We ran HSE06 on an Os(Si) center in beta-silicon nitride (N↑ − N↓ equivalent to 2 μB at q = +2 and 1 μB at q = +1) (remark: the spin is unsure) and found that its total mass-weighted distortion ΔQ (+2/+1) is 0.85 amu^½ Å and its maximum ionic displacement between the +2 and +1 charge states is 0.04 Å. When tetrakis(dimethylamido)hafnium adsorbed on a full inhibitor layer of HCOOH (bound by HCOOH → CHO2* + ½ H2; 6.7 per nm²), less one molecule per cell, on clean Cu(111) surface (supercell area of 1.48 nm²) is calculated with r2SCAN+rVV10 (remark: not checked against measurements; the inhibitors move aside, over an unknown barrier), the molecular ΔE_ads (negative for binding) is -1.44 eV. When an O atom (bonded to 3 Ga; 2.84 Å from the defect) at an O vacancy (charge +2; the missing O was bonded to 2 In and 2 Zn; nearest metals Zn at 2.2 Å, Zn at 2.7 Å, In at 2.9 Å, Ga at 3.1 Å and Ga at 3.1 Å) in amorphous In-Ga-Zn oxide (In:Ga:Zn = 3:1:1) is calculated with HSE06 on r2SCAN geometries (remark: such values missed their lab check; a learned potential made the glass), the C_Q(¹⁷O) is 5.76 MHz. When gaseous SiH3 (name: silyl radical) is calculated with ωB97M-V//ωB97X-D3(BJ) (remark: not checked against measurements), the vertical ionization potential is 8.72 eV, the vertical electron affinity is 0.95 eV and the anion VDE is 1.90 eV. When the gas-phase Co(CO)3 + H2O → CoH(OH)(CO)3 oxidative addition transition state (on the doublet surface) is calculated with ωB97X-D3(BJ), the modulus of the imaginary frequency ω‡ is 1049 cm⁻¹, the Hirshfeld fragment charge (first reactant) is 0.14 e and the total spin population on the atoms of the first reactant is 1.07. We ran PBEsol on perovskite-phase KTaO3 (P4mm phase, (001) film, biaxial strain of -2%, a ≤ b in pseudocubic notation) (remark: the same calculation in r2SCAN+rVV10 missed its lab check; the cell is polar, so this may be a frozen ferroelectric's response; r2SCAN+rVV10 missed a lab check of how strain shifts anatase's soft mode; the soft mode is very sensitive to the pseudopotentials) and found that its soft-mode frequency ω_s in the a direction is 162 cm⁻¹, its frequency of the soft mode polarized along b is 162 cm⁻¹, its soft-mode frequency along the c axis is 227 cm⁻¹, its relative contribution of the soft mode to the lattice dielectric constant along a is 0.51, its relative weight of the soft mode in the phonon part of the permittivity (E ∥ b) is 0.51 and its soft-mode fraction of the ionic dielectric constant along c is 0.88. When the etch step CH3F(g) → CH3 (on 1 O) + F (on 2 Sr) (CH3F breaking its C-F bond) on SrTiO3(001) (tetragonal phase, SrO termination, no adsorbates) (cell area 1.21 nm²) is calculated with r2SCAN+rVV10 (remark: not checked against measurements), the E_ads of the reactant prior to reaction (more negative = stronger binding) is -0.45 eV and the energy of reaction, separated reactants to product is -1.71 eV. We ran r2SCAN on interstitial fluorine at the (310)[001] Σ5 symmetric tilt grain boundary of L1₂ Al3Sc (solute coverage of one atom per 1.06 nm²) (remark: not checked against measurements) and found that its solute-induced change in the work of separation per solute atom in the Rice-Wang model, solute staying where cleavage leaves it (negative = embrittling) is -1.00 eV, its ΔW_sep per unit area, no solute redistribution after cleavage is -0.15 J m-2 and its free-surface segregation energy of an interstitial solute in bulk Al3Sc, solute at its post-cleavage position without relocation (negative if favourable) is -2.47 eV. When the gas-phase DEA reaction BeF2 + e⁻ → BeF + F⁻ is calculated with ωB97M-V//ωB97X-D3(BJ) (remark: not checked against measurements), the thermodynamic energy threshold E_thr at 0 K is 3.86 eV. We ran r2SCAN with half a core hole on an O atom (neighbours Ga at 1.82 Å (which has 4 O), In at 2.09 Å (5 O), In at 2.13 Å (5 O); 2.74 Å from the defect) at an O vacancy (charge +2; the missing O was bonded to 1 In and 2 Ga; nearest metals In at 2.2 Å, Ga at 3.0 Å, Ga at 3.0 Å, Zn at 3.1 Å and Ga at 3.4 Å) in amorphous In-Ga-Zn oxide (In:Ga:Zn = 1:1:2) (1 eV broadening, energy scale calibrated to ZnO's measured peak) (remark: not checked against measurements; a learned potential made the glass) and found that its oxygen K-edge photoabsorption cross section at peak 1 of 3 is 0.77 Mb, its X-ray absorption cross-section σ at the 2nd of 3 O K-edge peaks is 0.98 Mb and its O K-edge XAS peak height (absolute cross section, 3rd of 3 peaks) is 1.06 Mb. We ran one-shot HSE06 on r2SCAN+rVV10 orbitals and geometries on a free-standing (001) film of 6 cation layers cut from monoclinic (P21/c) Hf0.5Zr0.5O2 (Hf and Zr in alternate planes, with 1 HF taken up on each face per 27 Å² cell) (remark: not checked against measurements; sensitive to the arrangement of H; the k-mesh can miss a band edge) and found that its E_vac − E_VBM at the surface with the higher E_vac is 8.68 eV, its ionization energy of the surface with the lower vacuum level is 8.57 eV, its electron affinity (E_vac − E_C), higher-E_vac face is 3.03 eV, its lower-vacuum-level-side electron affinity is 2.92 eV and its theoretical energy gap (counting any surface states) is 5.65 eV. We ran HSE06 on an Al(C) center in orthorhombic silicon carbodiimide nitride (space group Aea2, orthorhombic) (remark: not checked against measurements) and found that its ZPL of the conduction-band-to-defect transition (initial charge state 0) is 3.64 eV, its relaxation energy E_rel (electron capture, initial charge 0) is 1.05 eV, its mean energy of the phonons coupled to electron capture by a center of charge 0 is 82 meV, its classical activation energy for non-radiative electron capture by a centre of charge 0 is 1.61 eV, its E_em (radiative e⁻ capture, initial charge 0) is 2.60 eV and its emission linewidth at 300 K for electron capture by the 0 charge state is 0.72 eV. When the dissociation of gaseous AlH(SH) into AlH and SH is calculated with PBE0-D3(BJ)//ωB97X-D3(BJ) (remark: not checked against measurements), the energy required to break the bond at T = 0 K is 2.77 eV. When cubic silicon (space group Fd-3m, cubic) (compressed along the [111] axis, cell otherwise free to relax) is calculated with PBEsol (remark: not checked against measurements), the ideal strength in compression (first peak of true stress vs. strain) is 22.1 GPa and the nominal compressive strain at the stress maximum is 18 %. When Mn at the (10-12)[1-210] symmetric tilt grain boundary in hcp Ru (substituting for Ru, 5.84 solute atoms per nm²) is calculated with PBEsol + Landauer transport (remark: the same calculation in r2SCAN missed its lab check on pure metals' clean boundaries; the functionals differ widely on the added resistance; what a magnetic solute adds depends strongly on the functional; the functionals differ on the solute's moment; may not be converged; its magnetic state is unsure), the solute-induced increase in specific grain boundary resistance is -0.041 fΩ m², the resistance-area product is 0.504 fΩ m², the 1 − T̄ (T̄ = mean electron transmission probability) is 46.6 % and the areal Landauer conductance is 0.9254 ×10¹⁵ S/m². When the reaction O-H* + TiBr4 → O-TiBr3* + HBr (first ligand exchange) on low-cristobalite SiO2(101) carrying 4.9 single (Q³) SiOH groups per 100 Å² (simulation cell of area 1.63 nm²) is calculated with r2SCAN+rVV10, the zero-point vibrational energy (ZPVE) correction to the barrier from the adsorbed state is -0.11 eV, the vibrational zero-point contribution to the saddle-point energy relative to the reactants at infinite separation is -0.09 eV, the vibrational zero-point contribution to the adsorption energy ΔE_ads in the pre-reaction complex is 0.02 eV and the zero-point energy correction to the reaction energy (separated reactants to separated products) is -0.14 eV. When W substituting for Ti at the (011) twin boundary in C54 TiSi2 (one solute atom per 1.13 nm², with a the shortest axis and c the longest) is calculated with RPBE (remark: not checked against measurements), the ΔE_seg for the lowest-energy segregation site, bulk TiSi2 substitutional reference (negative = attractive) is 0.08 eV. When the transition structure for formation of GeH3CH2CH3 and ZnH(C2H5) via gas-phase ligand exchange of GeH4 with Zn(C2H5)2 (reaction path with 2S+1 = 1) is calculated with ωB97X-D3(BJ), the modulus of the imaginary frequency ω‡ is 390 cm⁻¹, the Ge–Zn bond length (additional bond between the reactants) is 2.57 Å, the MBO of the extra Ge–Zn bond between the two reactants is 0.35 and the Hirshfeld fragment charge (first reactant) is -0.06 e. We ran LAK on r2SCAN geometries on a Ga atom (bonded to 5 O; 2.41 Å from the defect) at interstitial H (charge -1; as a hydroxyl; nearest metals Ga at 2.4 Å, Ga at 2.7 Å, In at 2.7 Å, Ga at 2.8 Å and Ga at 3.1 Å) in amorphous In-Ga-Zn oxide (In:Ga:Zn = 2:1:1) (remark: such values missed their lab check; a learned potential made the glass; the structure isn't a minimum in HSE06; it may ionize in a larger cell; metals trap two of the electrons, and in HSE06 such forms are almost never as stable as charge +1) and found that its gallium-71 quadrupolar coupling C_Q is -6.7 MHz. When polar orthorhombic (Pca21) Hf0.5Zr0.5O2 with Y on 6.25% of the cation sites and compensating vacancies on 1.56% of the O sites ((111) film at -3% biaxial strain, one quasi-random Hf15Zr15Y2O63 cell) is calculated with r2SCAN+rVV10, the average volume per cation is 32.80 Å3, the mean polar off-site displacement of the anion sublattice from fluorite is 0.277 Å and the (σ_xx + σ_yy)/2 with z along the plane normal, tensile positive is -12.5 GPa. We ran r2SCAN on an O atom (bonded to 3 In and 1 Ga; 3.10 Å from the defect) at an O vacancy holding two H (charge 0; as two H on metals; the missing O was bonded to 2 In, 1 Ga and 1 Zn; nearest metals Ga at 2.0 Å, In at 2.4 Å, Zn at 2.4 Å, In at 2.5 Å and In at 3.2 Å) in non-crystalline In–Ga–Zn oxide with [In]:[Ga]:[Zn] = 4:1:1 (remark: not checked against measurements; a learned potential made the glass; with the core hole its sign may differ) and found that its initial-state O 1s core-level binding energy shift relative to the O average in the defect-free film is 0.16 eV and its ΔE_B(O 1s, initial state) with respect to the same site in the defect-free cell is 0.18 eV. We ran B2GP-PLYP-D3(BJ)//ωB97X-D3(BJ) on cleavage of the PFCl–Cl bond in gas-phase PFCl2 (remark: not checked against measurements) and found that its energy required to break the bond at T = 0 K is 3.37 eV. We ran rev-vdW-DF2 on a bilayer of H-WSTe (S-W-Te from the bottom) on MoSe2 sliding from AbA BcB to AbA CaC stacking (sites lettered from the bottom, anions in capitals, strained to a common lattice) (remark: not checked against measurements) and found that its in-plane lattice parameter a is 3.320 Å, its Δ(V_vac,top − V_vac,bottom) is 146.6 mV and its switchable 2D polarization (half the absolute change in out-of-plane dipole moment per unit area) is 0.649 pC/m. We ran r2SCAN+rVV10 on single Li atom on suspended 1H-MoS2 monolayer with a 21.8° 5-7 tilt grain boundary having Mo-Mo bonds (adatom at its adsorption site, supercell with 120 sheet atoms) (remark: the cell has a second, opposite boundary) and found that its highest occupied molecular orbital (HOMO) energy with respect to the vacuum on the atom's side of the sheet is -5.27 eV and its E_LUMO vs. vacuum level on the side with the atom is -5.12 eV.